Calculations on the (001) surface of Pd3PtGe2 (C2/c) (7.6 Å film) with DFT-r2SCAN yield a mean distance to the nearest neighbour of 2.455 Å, a distance between the film's outermost nuclei of 5.955 Å and a shortest distance between two atoms of 2.413 Å.

With DFT-HSE06, we obtain for the (010) facet of orthorhombic Ag2SiSeTe2 (Cmc21) (7.4 Å slab) a mean distance to the nearest neighbour of 2.480 Å, a distance between the film's outermost nuclei of 4.825 Å and a shortest distance between two atoms of 2.154 Å.

Calculations on the (100) facet of tetragonal Sr4Sb2N (I4/mmm) (10.0 Å slab) with DFT-r2SCAN yield a mean distance to the nearest neighbour of 2.833 Å, a distance between the film's outermost nuclei of 7.999 Å and a shortest distance between two atoms of 2.535 Å.

Calculations on the (100) facet of tetragonal Ag5Au3 (I-4m2) (4.1 Å slab) with DFT-r2SCAN yield a mean distance to the nearest neighbour of 2.833 Å, a distance between the film's outermost nuclei of 2.419 Å and a shortest distance between two atoms of 2.803 Å.

Calculations on the (11-20) facet of rhombohedral Al5As2Sb3 (R3m) (4.2 Å slab) with DFT-HSE06 yield a mean distance to the nearest neighbour of 2.504 Å, a distance between the film's outermost nuclei of 2.890 Å and a shortest distance between two atoms of 2.390 Å.

Calculations on the (110) facet of tetragonal AlAg2Ti (P4/mmm) (8.4 Å slab) with DFT-r2SCAN yield a mean distance to the nearest neighbour of 2.729 Å, a distance between the film's outermost nuclei of 6.411 Å and a shortest distance between two atoms of 2.673 Å.

Calculations on the (0001) facet of hexagonal Sn2V (P6222) (7.3 Å slab) with DFT-PBEsol yield a mean distance to the nearest neighbour of 2.817 Å, a distance between the film's outermost nuclei of 5.165 Å and a shortest distance between two atoms of 2.721 Å.

Calculations on the (101) surface of Nb5Ir4Pd (P4/mmm) (11.2 Å film) with DFT-r2SCAN yield a mean distance to the nearest neighbour of 2.697 Å, a distance between the film's outermost nuclei of 10.41 Å and a shortest distance between two atoms of 2.615 Å.

Calculations on the (11-20) facet of trigonal Cd3MgSTe3 (P3m1) (6.7 Å slab) with DFT-HSE06 yield a mean distance to the nearest neighbour of 2.652 Å, a distance between the film's outermost nuclei of 5.057 Å and a shortest distance between two atoms of 2.391 Å.

With DFT-r2SCAN, we obtain for the (100) facet of tetragonal Ga4NAs2Sb (I-42m) (8.3 Å slab) a mean distance to the nearest neighbour of 2.188 Å.

Calculations on the (100) facet of monoclinic Zn3Cu2Sc2 (C2/m) (4.2 Å slab) with DFT-r2SCAN yield a mean distance to the nearest neighbour of 2.487 Å, a distance between the film's outermost nuclei of 2.377 Å and a shortest distance between two atoms of 2.471 Å.

With DFT-PBEsol, we obtain for the (100) facet of orthorhombic In5ZnLa6 (Cmmm) (8.2 Å slab) a mean distance to the nearest neighbour of 3.251 Å, a distance between the film's outermost nuclei of 5.879 Å and a shortest distance between two atoms of 3.129 Å.

Calculations on the (010) facet of orthorhombic Bi2BaO6 (Fddd) (8.1 Å slab) with DFT-HSE06 yield a mean distance to the nearest neighbour of 2.107 Å, a distance between the film's outermost nuclei of 6.474 Å and a shortest distance between two atoms of 1.943 Å.

Calculations on the (110) surface of CdSiP2 (I-42d) (6.0 Å film) with DFT-HSE06 yield a mean distance to the nearest neighbour of 2.279 Å, a distance between the film's outermost nuclei of 4.896 Å and a shortest distance between two atoms of 2.127 Å.

With DFT-HSE06, we obtain for the (001) facet of orthorhombic TiV2O5 (Cmcm) (14.6 Å slab) a mean distance to the nearest neighbour of 1.893 Å, a distance between the film's outermost nuclei of 12.89 Å and a shortest distance between two atoms of 1.765 Å.

With DFT-r2SCAN, we obtain for the (101) facet of tetragonal Mg4CaBa5 (P4/mmm) (4.2 Å slab) a mean distance to the nearest neighbour of 3.544 Å, a distance between the film's outermost nuclei of 3.734 Å and a shortest distance between two atoms of 3.118 Å.

Calculations on a two-dimensional (2D) nanosheet of trigonal InSbSe3 (P3m1) (2 layers thick) with HSE06+D3 yield a mean distance to the nearest neighbour of 2.749 Å, a height between the outermost atoms of 16.20 Å and a mean spacing of the layers of 9.696 Å.

Calculations on the (001) facet of orthorhombic Ga2In2IrSr (Pmma) (21.8 Å slab) with DFT-r2SCAN yield a mean distance to the nearest neighbour of 2.720 Å, a distance between the film's outermost nuclei of 20.10 Å and a shortest distance between two atoms of 2.382 Å.

Calculations on the (100) facet of tetragonal GaAu2LaSi (P4/nmm) (10.8 Å slab) with DFT-r2SCAN yield a mean distance to the nearest neighbour of 2.655 Å, a distance between the film's outermost nuclei of 8.978 Å and a shortest distance between two atoms of 2.434 Å.

With DFT-r2SCAN, we obtain for the (110) facet of tetragonal PdW4Ta5 (P4/mmm) (9.1 Å slab) a mean distance to the nearest neighbour of 2.696 Å, a distance between the film's outermost nuclei of 6.754 Å and a shortest distance between two atoms of 2.632 Å.

With DFT-HSE06, we obtain for the (10-11) facet of A-type Y2O3 (P-3m1) (16.6 Å slab) a mean distance to the nearest neighbour of 2.186 Å, a distance between the film's outermost nuclei of 15.52 Å and a shortest distance between two atoms of 2.021 Å.

Calculations on the (11-20) facet of rhombohedral CrCsSe2 (R-3m) (5.8 Å slab) with DFT-r2SCAN yield a mean distance to the nearest neighbour of 2.765 Å, a distance between the film's outermost nuclei of 5.337 Å and a shortest distance between two atoms of 2.430 Å.

With DFT-r2SCAN, we obtain for the (001) facet of orthorhombic W2VSi6 (C222) (6.4 Å slab) a mean distance to the nearest neighbour of 2.496 Å, a distance between the film's outermost nuclei of 4.448 Å and a shortest distance between two atoms of 2.427 Å.

Calculations on the (100) surface of Mg4PdAl (I422) (16.8 Å film) with DFT-r2SCAN yield a mean distance to the nearest neighbour of 2.716 Å, a distance between the film's outermost nuclei of 15.24 Å and a shortest distance between two atoms of 2.593 Å.

With DFT-HSE06, we obtain for the (010) facet of monoclinic ZnMg3O4 (Cm) (6.6 Å slab) a mean distance to the nearest neighbour of 1.907 Å, a distance between the film's outermost nuclei of 4.941 Å and a shortest distance between two atoms of 1.875 Å.

With DFT-PBEsol, we obtain for a film, in (001) orientation, of Sn7Au2Ni4 (thickness ≈ 8 Å, indices referred to the ordered cell, In substituted for the outermost Sn) a mean distance to the nearest neighbour of 2.540 Å, a height between the outermost atoms of 6.910 Å and a distance from a replaced site to the nearest atom of the rest of the film of 2.542 Å.

Calculations on the (0001) facet of rhombohedral PtFe3 (R-3m) (5.2 Å slab) with DFT-PBEsol yield a mean distance to the nearest neighbour of 2.353 Å, a distance between the film's outermost nuclei of 3.974 Å and a shortest distance between two atoms of 2.317 Å.

Calculations on the (100) facet of monoclinic Ga2Au8Mg (C2/m) (14.2 Å slab) with DFT-PBEsol yield a mean distance to the nearest neighbour of 2.685 Å, a distance between the film's outermost nuclei of 12.67 Å and a shortest distance between two atoms of 2.561 Å.

With DFT-PBEsol, we obtain for a (110) film of TaCuZn2 (about 8 Å thick, with Ni for the outermost Cu) a mean distance to the nearest neighbour of 2.527 Å, a height between the outermost atoms of 5.952 Å and a distance from a replaced site to the nearest atom of the rest of the film of 2.416 Å.

Calculations on the (11-20) surface of NdAgSn (P63mc) (4.7 Å film) with DFT-PBEsol yield a mean distance to the nearest neighbour of 2.852 Å, a distance between the film's outermost nuclei of 2.464 Å and a shortest distance between two atoms of 2.825 Å.

Calculations on the (110) facet of cubic ZnNiHfMg (F-43m) (8.9 Å slab) with DFT-r2SCAN yield a mean distance to the nearest neighbour of 2.607 Å, a distance between the film's outermost nuclei of 6.977 Å and a shortest distance between two atoms of 2.520 Å.

With DFT-r2SCAN, we obtain for the (010) facet of orthorhombic Sn3Si6C (Imm2) (3.9 Å slab) a mean distance to the nearest neighbour of 2.281 Å, a distance between the film's outermost nuclei of 5.460 Å and a shortest distance between two atoms of 2.018 Å.